* NH* → H* + N* on Ir(211): rev-vdW-DF2 (remark: not checked against measurements) reaction energy (each species adsorbed separately) -0.14 eV
* surface decomposition of SiHN(CH3)2* to SiN(CH3)2* + H* on the Si termination of CoSi2(111): RPBE//rev-vdW-DF2 (remark: not checked against measurements) reaction energy (each species adsorbed separately) -0.39 eV
* *CF3C(O)2CC(CF3)O → *CF3C(O)CC(CF3)O + *O over Rh(211): optB88-vdW//rev-vdW-DF2 (remark: not checked against measurements) reaction energy (each species adsorbed separately) -0.60 eV
* Mo(110) with 3.6×10¹⁴ cm⁻² F adsorbed on the terrace, etch step *MoOF2 + *F → MoOF3(g) (the Mo is an adatom, and takes F from the terrace), 1.12 nm² surface cell: RPBE//r2SCAN+rVV10 (remark: not checked against measurements; a structure isn't fully relaxed) reaction energy (to the adsorbed products, before desorption) 0.26 eV
* amorphous SiO2 dried to 1.4 free OH per nm², with strained Si atoms exposed, reaction Ge2H6 → GeH3* + GeH3* (opening one of the surface's Si-O bonds), 1.45 nm² supercell: r2SCAN+rVV10 (remark: not checked against measurements; one patch of a glass that a learned potential made; the slab has a lower form) reaction energy (from the separated reactants to the adsorbed products) -0.58 eV
* O2* dissociation to 2 O* on Ru(0001) pre-covered with 5.9 O atoms/nm², surface cell area 1.02 nm²: RPBE//rev-vdW-DF2 (remark: not checked against measurements) reaction energy (each species adsorbed separately) -2.65 eV
* amorphous Al2O3 with 7.2×10¹⁴ OH/cm², reaction O-[C4H12NSi]* + HfCl4 → O-HfCl3* + [C4H12NSi]Cl at a full inhibitor layer of bis(dimethylamino)dimethylsilane (bound by SiMe2(NMe2)2 + H* → SiC4H12N* + C2H7N; 1.8 per nm²), less one molecule per cell,, 1.11 nm² supercell: rev-vdW-DF2//r2SCAN+rVV10 (remark: not checked against measurements; one patch of a glass that a learned potential made; the slab has a lower form) reaction energy (from the separated reactants to the adsorbed products) -0.85 eV, reaction energy (from the separated reactants to the separated products) 0.17 eV
* surface decomposition of SiF2I* to SiF2* + I* on the Si termination of TaSi2(10-12): r2SCAN+rVV10//rev-vdW-DF2 (remark: not checked against measurements; the surface itself rearranges) reaction energy (each species adsorbed separately) -0.33 eV